First-principles data

With MS2, we obtain for SnGe2N4 (P21/m) an electron band mass of 0.18 m₀. With GGA-PBE, we obtain for Zn7CdS4Se3Te (Pm) an electron band mass of 0.11 m₀. Calculations on an ultrathin sheet of Al2SeS (P63mc) (number of layers: 1) with optB88-vdW yield an electron band mass of 0.55 m₀. With AM05, we obtain for Al4PAs2Sb (R3m) an electron band mass of 0.34 m₀. Calculations on HfTiSn2S8 (C2/m) with r²SCAN yield an electron band mass of 0.26 m₀. With DFT-LDA, we obtain for a sheet of rhombohedral Bi2Se3 (R-3m) (1 layer) an electron band mass of 0.10 m₀. Calculations on Al3GaN4 (Cm) with GGA-PBE yield an electron band mass of 0.27 m₀. With GGA-PBEsol, we obtain for CdPdO2 (Pmna) an electron band mass of 0.50 m₀. With rev-vdW-DF2, we obtain for Ge3SnSi2N8 (Pm) an electron band mass of 0.29 m₀. With GGA-PBE, we obtain for ScAlO3 (R3c) (remark: doubtful) an electron band mass of 2.76 m₀. Calculations on nickel diarsenide (C2/c) with GGA-PBEsol (remark: doubtful: the gap is so narrow that the bands may be inverted) yield an electron band mass of 0.67 m₀. Calculations on Sn4Ge4SSe5Te2 (Pm) with GLLB-SC yield an electron band mass of 0.29 m₀. Calculations on a sheet of LiSbO2 (P4mm) (3 layers) with rev-vdW-DF2 yield an electron band mass of 0.37 m₀. Calculations on an ultrathin sheet of TaVMoO8 with r²SCAN yield an electron band mass of 1.19 m₀. With r2SCAN+D3(BJ), we obtain for Th2SeS5 (Pm) (remark: doubtful) an electron band mass of 0.57 m₀. Calculations on a sheet of InGaS2 (R3m) (2 layers) with r2SCAN+D3(BJ) yield an electron band mass of 0.22 m₀. Calculations on rock-salt barium sulphide (Fm-3m) with DFT-LDA yield an electron band mass of 0.41 m₀. Calculations on an ultrathin sheet of CdI2-type germanium(II) iodide (2-layer) with DFT-LDA yield an electron band mass of 0.21 m₀. With GGA-PBE, we obtain for AlInB10As12 (Cm) (remark: doubtful: the gap is so narrow that the bands may be inverted) an electron band mass of 0.31 m₀. Calculations on GeSiP2 (Cm) with PBE+D3(BJ) (remark: doubtful) yield an electron band mass of 0.31 m₀. Calculations on Mg2SiGeO6 (Cm) with GGA-PBEsol yield an electron band mass of 0.40 m₀. With GGA-PBE, we obtain for TlInBi2F8 (Cm) an electron band mass of 0.86 m₀. Calculations on InAlS2O (C2) with GGA-PBEsol (remark: doubtful: the gap is so narrow that the bands may be inverted) yield an electron band mass of 0.13 m₀. With GGA-PBE, we obtain for Al8SbAs5Bi2 (I-42m) an electron band mass of 0.06 m₀.